Calculated properties

| Crystal | Symmetry | Theory | Calculated bandgap [eV] |
|---|---|---|---|
| Cu3In3Te4I4 | P-4 | HSE | 1.53 |